DFT results

crystal; space group; system; method; remark; result
LiCrGe2O6; No. 15; (001) surface, 5.1 Å slab; DFT-HSE06; -; largest spin moment on one atom 2.489 μB
La2Fe2Al2C; No. 12; -; DFT-HSE06; doubtful: it includes the strain energy of another functional's geometry; formation energy 0.06 eV/atom
TaSSe; R3m; sheet, 1 layer; r2SCAN+D3(BJ); -; formation energy -1.00 eV/atom
Mg4Pt2Ag; No. 166; (0001) surface, 14.2 Å slab; HSEsol; -; density of states within about 0.2 eV of the Fermi level 0.305 states/eV per atom
Pt2ZnSi2; No. 12; (110) surface, 4.1 Å slab; DFT-r2SCAN; doubtful: it includes the strain energy of another functional's geometry; surface energy 1.38 J/m2
L12 PtNi3; -; silver incorporated on the nickel sublattice, 1-in-24 replacement; DFT-PBEsol; -; "density of states within about 0.4 eV of the Fermi level 1.481 states/eV per atom; spin polarisation near the Fermi level -50.83 %; net spin moment of the cell 18.49 μB; largest spin moment on one atom 0.763 μB"
MgRh2Al; No. 123; (110) surface, 8.5 Å slab; DFT-HSE06; -; density of states within about 0.2 eV of the Fermi level 0.402 states/eV per atom
BaRh3Zn2; No. 191; -; DFT-HSE06; -; calculated band gap 0.00 eV
Ba2AgCu; No. 160; (11-20) surface, 9.2 Å slab; DFT-PBEsol; -; density of states within about 0.2 eV of the Fermi level 0.769 states/eV per atom
Ta5Fe; No. 123; -; EAM (force field); -; volume 16.6 Å³/atom
MgCd2SSe2; No. 44; bismuth incorporated on the selenium sublattice, 1-in-10 replacement; DFT-r2SCAN; -; substitution energy 3.13 eV
BaAgZn2; No. 166; (11-20) surface, 6.7 Å slab; DFT-PBEsol; -; calculated band gap 0.00 eV